Calculated properties

At the r²SCAN level, Ti<sub>2</sub>PbBi (#5) shows a maximum atomic magnetic moment μ<sub>max</sub> of 0.77 Bohr magnetons, a saturation magnetic polarisation J<sub>s</sub> of 0.00 T, a magnitude of the spin polarisation P at the Fermi energy of 0.00 % and an energy gain of the FM state over the most stable alternative spin configuration of -31 meV per magnetic atom. At the r2SCAN+rVV10 level, the (012) surface of Hg2Zn2Se3S (C2) shows a specific surface energy of 0.44 J/m2. At the HSE06+D3 level, CuPt-ordered GaAlAs<sub>2</sub> (#160) shows a calculated E<sub>g</sub>^dir of 1.93 eV, a calculated band gap including spin-orbit coupling of 1.82 eV, a mass density of 4.63 g/cc and a decomposition energy (negative if stable) of 4 meV atom⁻¹. At the r²SCAN level, TaIr7 (P4/mmm) shows a volume of 14.5 A^3/atom.